When Ga₂Na₂Te₃S [C2, monoclinic] is calculated with r2SCAN+rVV10, the formation energy from the elements is -0.79 eV atom⁻¹.

When CuMg₂Sr [Cmcm, orthorhombic] is calculated with r2SCAN, the imaginary part of the dielectric constant due to interband transitions at 0.5 eV is 85, the imaginary part of the dielectric constant due to interband transitions at 0.75 eV is 40, the imaginary part of the dielectric constant due to interband transitions at 1 eV is 35, the imaginary part of the dielectric constant due to interband transitions at 1.25 eV is 19, the imaginary part of the dielectric constant due to interband transitions at 1.5 eV is 11 and the imaginary part of the dielectric constant due to interband transitions at 2 eV is 15.